DFT results

YNi$_2$GeP (No. 107), $\mathrm{Si_{Ge}}$ center, 1 in 5 by r2SCAN meta-GGA → energy of substitution -0.50 eV